Calculated properties

1. wet-etch step in which H3PO4 in water breaks the Nb-O bond of the Nb2O5 cluster model NbO(OH)2-ONbO(OH)2, pathway with the entering group first bound to the metal, at 1 M etchant with 3 more explicit waters: ωB97M-V/SMD//B3LYP-D4 (remark: this method missed its lab check; the metal has fewer neighbors than in many solids, so may react far more easily than its film; the metal may hold too few waters; ωB97M-V's barriers on metals are below measured ones; forms with a further bridge, which can be much lower, were left out) common logarithm of the transition-state theory (TST) rate per bond per second in 1 molar etchant at 25 °C 5.9
2. wet-etch step in which HBr in water breaks the Ge-Se bond of the GeSe cluster model GeH2(OH)-SeGeH3, direct mechanism with no adduct intermediate, 3 additional explicit waters, preformed etchant complex at 1 mol/L: PBE0-D3(BJ)/SMD//B3LYP-D4 (remark: this method missed its lab check; the change with temperature is unreliable; the vibrations don't confirm a saddle) decadic logarithm of the Eyring–Polanyi rate per bond in s⁻¹ at 80 °C with the pre-formed etchant complex at 1 mol dm⁻³ 1.9
3. the aqueous cleavage of the Ge-O bond of Ge(OH)3-OSiH3 (a cluster model of SiGe's oxide) by acid hydrolysis with H3O⁺, 4 further explicit waters, etchant at 1 mol/L, associative path: PBE0-D3(BJ)/SMD//B3LYP-D4 (remark: this method missed its lab check; the change with temperature is unreliable; probably too high, as the hydronium must stay beside the bond) common logarithm of the transition-state theory (TST) rate per bond per second in 1 molar etchant at 80 °C 3.3, common logarithm of the transition-state theory (TST) rate per bond per second in 1 molar etchant at 160 °C 3.0
4. Si-H cleavage reaction between the NH2O⁻ anion and the native oxide layer on Si in aqueous media (cluster model: Si(OSiH3)(SiH3)2-H), 3 additional explicit H₂O, etchant at 1 mol L⁻¹, associative reaction path: LC-ωPBE-D3(BJ)/SMD//B3LYP-D4 (remark: this method missed its lab check; the change with temperature is unreliable) common logarithm of the transition-state theory (TST) rate per bond per second in 1 molar etchant at 80 °C 2.9
5. the aqueous cleavage of the Si-N bond of Si(NHSiH3)2(NH2)-NHSiH3 (a cluster model of silicon nitride) by HF, 3 further explicit waters, etchant at 1 mol/L, associative path: r²SCAN-D4/SMD//B3LYP-D4 (remark: this method missed its lab check; the change with temperature is unreliable; probably overstates the barrier, as another protonated group would leave first; ωB97M-V's Si-N barriers are far below those from measured etch rates) common logarithm of the transition-state theory (TST) rate per bond per second in 1 molar etchant at 80 °C 3.2
6. aqueous Zr(OH)3-OZr(OH)3 + H2PO4⁻ reaction (Zr–O cleavage, ZrO2 cluster model), pathway with the entering group first bound to the metal, at 1 M etchant with 3 more explicit waters: ωB97M-V/C-PCM//B3LYP-D4 (remark: this method missed its lab check; the change with temperature is unreliable; the metal has fewer neighbors than in many solids, so may react far more easily than its film; the metal may hold too few waters; ωB97M-V's barriers on metals are below measured ones; forms with a further bridge, which can be much lower, were left out) common logarithm of the transition-state theory (TST) rate per bond per second in 1 molar etchant at 80 °C 4.9, common logarithm of the transition-state theory (TST) rate per bond per second in 1 molar etchant at 160 °C 6.5
7. Si–N bond cleavage by aqueous H2F3⁻ in the silicon nitride cluster model Si(NH2)(OH)2-N(SiH3)2, 3 additional explicit H₂O, etchant at 1 mol L⁻¹, associative reaction path: r²SCAN-D4/SMD//B3LYP-D4 (remark: this method missed its lab check; the change with temperature is unreliable; probably overstates the barrier, as another protonated group would leave first; ωB97M-V's Si-N barriers are far below those from measured etch rates) common logarithm of the transition-state theory (TST) rate per bond per second in 1 molar etchant at 80 °C 8.6
8. Ti–N bond scission in Ti(OH)3-NH2 (oxidized Ti nitride surface cluster) by aqueous H2O2 with retention of the O–O bond, pathway with the entering group first bound to the metal, at 1 M etchant with 3 more explicit waters: LC-ωPBE-D3(BJ)/SMD//B3LYP-D4 (remark: this method missed its lab check; the change with temperature is unreliable; the metal has fewer neighbors than in many solids, so may react far more easily than its film; the metal may hold too few waters; ωB97M-V's barriers on metals are below measured ones) common logarithm of the transition-state theory (TST) rate per bond per second in 1 molar etchant at 80 °C 6.2